In3SeF7, 2D sheet by r2SCAN (remark: doubtful) -> electron affinity 4.27 eV